First-principles data

| crystal | space group | method | result |
|---|---|---|---|
| orthorhombic AlCo2 | No. 63 | r²SCAN | second-order elastic constant C44 47.4 GPa; second-order elastic constant C55 156 GPa; second-order elastic constant C66 147 GPa |
| La2AgZn | Fm-3m | r²SCAN | second-order elastic constant C11 65.0 GPa; second-order elastic constant C12 45.4 GPa; second-order elastic constant C44 27.4 GPa |